DFT results

Ca2Pd3, (110) film, about 9 Å thick, with Ba for the outermost Ca / PBEsol / mean NN distance 2.718 Å / z_max − z_min of the atomic positions 8.955 Å / shortest interatomic distance between a substituted site and the remainder of the film 2.829 Å
(11-20)-oriented CoAgCu5 surface (R3m), slab thickness = 5.2 Å / r2SCAN / mean NN distance 2.441 Å / slab thickness between the outermost nuclei 4.489 Å / minimum interatomic distance 2.285 Å
(0001)-oriented ScZr3In3 surface (P63/m), slab thickness = 7.3 Å / r2SCAN / mean NN distance 3.043 Å / slab thickness between the outermost nuclei 5.174 Å / minimum interatomic distance 2.987 Å
FeCuAl (P4/nmm), (100) surface, 4.4 Å film / r2SCAN / mean NN distance 2.444 Å / slab thickness between the outermost nuclei 3.006 Å / minimum interatomic distance 2.364 Å
(010)-oriented Ta2NiGe surface (P21/m), slab thickness = 3.6 Å / r2SCAN / mean NN distance 2.447 Å / slab thickness between the outermost nuclei 2.336 Å / minimum interatomic distance 2.301 Å
LaCrS3 (Pnma), (010) surface, 5.7 Å film / HSE06 / mean NN distance 2.403 Å / slab thickness between the outermost nuclei 5.638 Å / minimum interatomic distance 2.244 Å
Pd2NiTe2 (Ibam), (010) surface, 5.6 Å film / r2SCAN / mean NN distance 2.617 Å / slab thickness between the outermost nuclei 3.395 Å / minimum interatomic distance 2.565 Å
SiTe2 (P21/c), sheet, 1 layer / HSE06+D3 / mean NN distance 2.509 Å / z_max − z_min of the atomic positions 3.791 Å / lattice parameter along the a axis 6.815 Å / b-axis lattice constant 8.721 Å